First-principles data

Hg2SnSiP4 (I-4) was studied in DFT-r2SCAN, where its κ_lat along the a axis at 300 K from the phonon Boltzmann equation in r2SCAN equals 1.99 W/m·K, its component of the lattice thermal conductivity tensor along b at 300 K (DFT-r2SCAN, BTE) equals 1.99 W/m·K, its κ_L,c(300 K) from DFT (r2SCAN) + phonon BTE equals 1.70 W/m·K, its phonon mean free path at which the normalized cumulative κ_L reaches 0.5 (BTE with r2SCAN, T = 300 K) equals 79.3 nm, its isotopically pure average lattice thermal conductivity at 300 K (r2SCAN, BTE) equals 1.92 W/m·K and its fractional four-phonon contribution to the inverse lifetime of heat-carrying phonons at 300 K from Boltzmann transport theory at the r2SCAN level equals 28.7 %. Within r2SCAN+rVV10, tetragonal ZnBeSe2 (P-4m2) is found to have a calculated smallest direct gap of 3.03 eV. Within Boltzmann equation in PET-MAD, on a structure that the potential relaxed and DFT didn't, MgV2O6 (C2/m) (temperature: 300) is found to have a κ_C/(κ_P + κ_C) at 300 K (phonon BTE, ML potential) of 11.96 %, a MLIP-BTE ratio of four-phonon to total scattering for heat-conducting modes at T = 300 K of 8.1 %, a phonon mean-free-path at a normalised accumulated thermal conductivity of 0.5 at 300 K (Peierls–Boltzmann equation, ML interatomic potential) of 4.6 nm, a κ_L along a at 300 K (MLIP, BTE) of 4.18 W/m·K, a phononic thermal conductivity κ_ph parallel to the crystallographic b axis at 300 K from the BTE with a machine learning potential (MLP) of 6.29 W/m·K and a lattice thermal conductivity along the c axis at 300 K (BTE, MLIP) of 3.94 W/m·K. monoclinic Cu3GeO4 (C2/m) was studied in DFT-HSE06, where its calculated smallest direct gap equals 2.65 eV. rhombohedral W3N (R-3c) was studied in DFT-r2SCAN, where its formation energy from the elements equals 0.0 eV/atom. orthorhombic ScGeAsTe4 (Pnma) (temperature: 300) was studied in Boltzmann equation in r2SCAN, where its orientation-averaged phonon thermal conductivity at 300 K from r²SCAN Boltzmann transport calculations equals 1.38 W/m·K, its smallest principal value of the lattice thermal conductivity tensor at 300 K from the Boltzmann transport equation with r²SCAN equals 0.75 W/m·K, its ratio of largest to smallest principal lattice thermal conductivity at 300 K from the phonon Boltzmann equation at the r²SCAN level equals 3.16, its average frequency-normalised phonon linewidth at 300 K (Boltzmann transport, r2SCAN) equals 1.82 % and its ratio of coherence conductivity κ_c to total lattice thermal conductivity κ_L at 300 K (BTE with the r2SCAN functional) equals 11.55 %. Within DFT-r2SCAN, orthorhombic Ca3NiN (Cmcm) is found to have a V/N of 21 Å^3/atom. Within r2SCAN+rVV10, CoRhSe3 (R-3) is found to have a ρ of 7.54 g/cm3, a ΔE vs. competing phases of 36 meV per atom and an E_coh per atom of 4.19 eV/atom. Within AMSET without the carriers' screening of phonons (r2SCAN's bands fitted to HSE06's, with spin-orbit coupling), orthorhombic stannous telluride (Pnma) (temperature: 300, bands: hse06, carriers: holes, doping: 19) is found to have a p-type Seebeck coefficient S (10¹⁹ cm⁻³, 300 K, AMSET) of 196 μV/K, a p-type PF_max (AMSET, 300 K) of 13.5 μW/(cm K²), a (S²σ)_max for hole doping along the highest-PF axis (AMSET, T = 300 K) of 21.2 μW/(cm K²), a thermoelectric power factor (PF) anisotropy ratio, best/worst axis, with hole doping optimized for the best axis (AMSET, T = 300 K) of 5.8 and a dimensionless figure of merit at 300 K, optimized over hole concentration, for an assumed phonon thermal conductivity of 0.31. Within r2SCAN+rVV10, U2Mo (P6/mmm) is found to have a V/N of 18 Å^3/atom. rhombohedral ordered Hf0.5Ti2.5B2N2 (R-3m) was studied in DFT-r2SCAN, where its shear modulus G equals 214 GPa and its Young's modulus (Y) equals 509 GPa. Within DFT-HSE06, GaRh3S6 (P21) is found to have a V/N of 16 Å^3/atom.